r²SCAN gives a Zn atom (bonded to 4 O; 3.66 Å from the defect) at an O vacancy holding two H (charge +2; as one H on metal and a hydroxyl; the missing O was bonded to 1 In and 2 Zn; nearest metals Zn at 1.7 Å, In at 2.1 Å, Zn at 2.5 Å, In at 3.4 Å and In at 3.5 Å) in amorphous In-Zn-O with In:Zn = 2:1 (remark: not checked against measurements; a learned potential made the glass; without the cell's charged background, about 0.2 eV higher per unit of positive charge; with the core hole its sign may differ) an initial-state chemical shift of the Zn 1s binding energy from its mean in the defect-free film of -0.15 eV and a Zn 1s BE shift (initial state only, same atom, defective minus pristine) of 0.10 eV.
r²SCAN predicts that a Zn atom (bonded to 5 O; 2.53 Å from the defect) at interstitial H (charge -1; as H on metal; nearest metals In at 1.8 Å, In at 2.0 Å, Zn at 2.5 Å, Zn at 2.7 Å and In at 2.9 Å) in a-InGaZnO (In:Ga:Zn = 5:1:3) (remark: not checked against measurements; a learned potential made the glass; usually not the lowest form at this charge; without the cell's charged background, about 0.2 eV higher per unit of positive charge; with the core hole its sign may differ) has an initial-state chemical shift of the Zn 1s binding energy from its mean in the defect-free film of 0.11 eV and a Zn 1s BE shift (initial state only, same atom, defective minus pristine) of 0.13 eV.
r²SCAN gives a Zn atom (bonded to 4 O; 3.62 Å from the defect) at an O vacancy (charge 0; the missing O was bonded to 2 Ga and 2 Zn; nearest metals Ga at 1.2 Å, Ga at 1.6 Å, Zn at 2.4 Å, Zn at 2.4 Å and Zn at 3.4 Å) in amorphous Ga-Zn-O with Ga:Zn = 1:1 (remark: not checked against measurements; a learned potential made the glass; with the core hole its sign may differ) an initial-state chemical shift of the Zn 1s binding energy from its mean in the defect-free film of -0.40 eV and a Zn 1s BE shift (initial state only, same atom, defective minus pristine) of -0.29 eV.
r²SCAN gives a Zn atom (bonded to 4 O; 2.76 Å from the defect) at an O vacancy holding one H (charge +1; as H on metal; the missing O was bonded to 1 In and 3 Zn; nearest metals Zn at 1.9 Å, Zn at 1.9 Å, In at 2.4 Å, Zn at 2.8 Å and In at 3.0 Å) in amorphous In-Zn oxide (In:Zn = 1:2) (remark: not checked against measurements; a learned potential made the glass; includes a lasting rearrangement of the glass; without the cell's charged background, about 0.2 eV higher per unit of positive charge; with the core hole its sign may differ) an initial-state chemical shift of the Zn 1s binding energy from its mean in the defect-free film of -0.17 eV and a Zn 1s BE shift (initial state only, same atom, defective minus pristine) of -0.06 eV.
r²SCAN predicts that a Zn atom (neighbours O at 1.93, 1.94 and 1.94 Å; H at 1.66 Å; nearest metal Zn at 2.80 Å; 1.66 Å from the defect) at an O vacancy with one H 2.4 Å away (charge -1; as H on metal; the missing O was bonded to 3 In and 1 Ga; the metals nearest to the vacant site are Ga at 1.4 Å, In at 1.9 Å, In at 2.1 Å, In at 2.5 Å and Ga at 3.4 Å) in amorphous InGaZnO4 (remark: not checked against measurements; a learned potential made the glass; it may ionize in a larger cell; metals trap two of the electrons, and in HSE06 such forms are almost never as stable as charge +1; without the cell's charged background, about 0.2 eV higher per unit of positive charge; with the core hole its sign may differ) has an initial-state chemical shift of the Zn 1s binding energy from its mean in the defect-free film of 0.46 eV and a Zn 1s BE shift (initial state only, same atom, defective minus pristine) of -0.28 eV.
r²SCAN predicts that a Zn atom (bonded to 4 O; 2.97 Å from the defect) at interstitial H (charge -1; as a hydroxyl; nearest metals Ga at 2.3 Å, Ga at 2.5 Å, Ga at 2.5 Å, Zn at 3.0 Å and Zn at 3.5 Å) in amorphous Ga-Zn-O with Ga:Zn = 1:2 (remark: not checked against measurements; a learned potential made the glass; metals trap two of the electrons, and in HSE06 such forms are almost never as stable as charge +1; without the cell's charged background, about 0.2 eV higher per unit of positive charge; with the core hole its sign may differ) has an initial-state chemical shift of the Zn 1s binding energy from its mean in the defect-free film of -0.32 eV and a Zn 1s BE shift (initial state only, same atom, defective minus pristine) of 0.28 eV.
r²SCAN gives a Zn atom (with a share of the trapped electrons; neighbours O at 1.98, 2.05 and 2.15 Å; nearest metal Zn at 2.45 Å; 4.13 Å from the defect) at interstitial H (charge -1; as a hydroxyl; nearest metals Zn at 2.3 Å, Ga at 2.4 Å, Ga at 2.5 Å, Zn at 2.6 Å and Ga at 3.3 Å) in amorphous Ga-Zn oxide (Ga:Zn = 2:1) (remark: not checked against measurements; a learned potential made the glass; it may ionize in a larger cell; metals trap two of the electrons; without the cell's charged background, about 0.2 eV higher per unit of positive charge; with the core hole its sign may differ) an initial-state chemical shift of the Zn 1s binding energy from its mean in the defect-free film of 0.40 eV and a Zn 1s BE shift (initial state only, same atom, defective minus pristine) of -0.31 eV.
r²SCAN predicts that a Zn atom (bonded to 4 O; 2.46 Å from the defect) at interstitial H (charge +1; as a hydroxyl; nearest metals Zn at 2.3 Å, Zn at 2.5 Å, Zn at 2.5 Å, Zn at 2.6 Å and Zn at 2.7 Å) in amorphous Ga-Zn-O with Ga:Zn = 1:5 (remark: not checked against measurements; a learned potential made the glass; without the cell's charged background, about 0.2 eV higher per unit of positive charge; with the core hole its sign may differ) has an initial-state chemical shift of the Zn 1s binding energy from its mean in the defect-free film of 0.16 eV and a Zn 1s BE shift (initial state only, same atom, defective minus pristine) of 0.38 eV.
r²SCAN gives a Zn atom (bonded to 4 O; 3.08 Å from the defect) at interstitial H (charge -1; as a hydroxyl; nearest metals Zn at 2.3 Å, Zn at 2.4 Å, Ga at 2.6 Å, Zn at 2.6 Å and In at 3.0 Å) in a-InGaZnO (In:Ga:Zn = 1:3:6) (remark: not checked against measurements; a learned potential made the glass; metals trap two of the electrons, and in HSE06 such forms are almost never as stable as charge +1; includes a lasting rearrangement of the glass; without the cell's charged background, about 0.2 eV higher per unit of positive charge; with the core hole its sign may differ) an initial-state chemical shift of the Zn 1s binding energy from its mean in the defect-free film of -0.32 eV and a Zn 1s BE shift (initial state only, same atom, defective minus pristine) of -0.45 eV.
r²SCAN gives a Zn atom (bonded to 4 O; 3.92 Å from the defect) at interstitial H (charge -1; as H on metal; nearest metals Ga at 1.8 Å, In at 2.1 Å, Ga at 2.5 Å, Zn at 2.6 Å and Ga at 2.6 Å) in a-InGaZnO (In:Ga:Zn = 1:3:2) (remark: not checked against measurements; a learned potential made the glass; usually not the lowest form at this charge; without the cell's charged background, about 0.2 eV higher per unit of positive charge; with the core hole its sign may differ) an initial-state chemical shift of the Zn 1s binding energy from its mean in the defect-free film of -0.17 eV and a Zn 1s BE shift (initial state only, same atom, defective minus pristine) of 0.00 eV.
r²SCAN gives a Zn atom (bonded to 5 O; 3.12 Å from the defect) at an O vacancy holding one H (charge +1; as H on metal; the missing O was bonded to 4 In; nearest metals In at 2.1 Å, In at 2.2 Å, In at 2.4 Å, In at 2.7 Å and Zn at 3.0 Å) in a-InGaZnO (In:Ga:Zn = 2:1:3) (remark: not checked against measurements; a learned potential made the glass; without the cell's charged background, about 0.2 eV higher per unit of positive charge; with the core hole its sign may differ) an initial-state chemical shift of the Zn 1s binding energy from its mean in the defect-free film of -0.15 eV and a Zn 1s BE shift (initial state only, same atom, defective minus pristine) of 0.09 eV.
r²SCAN predicts that a Zn atom (bonded to 4 O; 3.82 Å from the defect) at an O vacancy (charge 0; the missing O was bonded to 4 Zn; nearest metals Zn at 1.7 Å, Zn at 1.8 Å, Zn at 1.9 Å, Zn at 2.1 Å and Zn at 3.2 Å) in amorphous In-Zn-O with In:Zn = 1:5 (remark: not checked against measurements; a learned potential made the glass; it may ionize in a larger cell; with the core hole its sign may differ) has an initial-state chemical shift of the Zn 1s binding energy from its mean in the defect-free film of 0.08 eV and a Zn 1s BE shift (initial state only, same atom, defective minus pristine) of 0.00 eV.
r²SCAN gives a Zn atom (bonded to 4 O; 3.79 Å from the defect) at an O vacancy holding one H (charge -1; as H on metal; the missing O was bonded to 1 In, 1 Ga and 1 Zn; nearest metals Ga at 1.7 Å, In at 2.2 Å, Zn at 2.4 Å, Zn at 3.1 Å and Zn at 3.2 Å) in a-InGaZnO (In:Ga:Zn = 1:1:2) (remark: not checked against measurements; a learned potential made the glass; it may ionize in a larger cell; metals trap two of the electrons, and in HSE06 such forms are almost never as stable as charge +1; without the cell's charged background, about 0.2 eV higher per unit of positive charge; with the core hole its sign may differ) an initial-state chemical shift of the Zn 1s binding energy from its mean in the defect-free film of -0.04 eV and a Zn 1s BE shift (initial state only, same atom, defective minus pristine) of 0.00 eV.
r²SCAN gives a Zn atom (bonded to 4 O; 2.75 Å from the defect) at an O vacancy holding one H (charge +1; as H on metal; the missing O was bonded to 1 In and 2 Ga; nearest metals Ga at 1.8 Å, In at 2.3 Å, Zn at 2.8 Å, Zn at 2.8 Å and Zn at 3.1 Å) in amorphous In-Ga-Zn oxide (In:Ga:Zn = 1:2:1) (remark: not checked against measurements; a learned potential made the glass; without the cell's charged background, about 0.2 eV higher per unit of positive charge; with the core hole its sign may differ) an initial-state chemical shift of the Zn 1s binding energy from its mean in the defect-free film of -0.38 eV and a Zn 1s BE shift (initial state only, same atom, defective minus pristine) of 0.08 eV.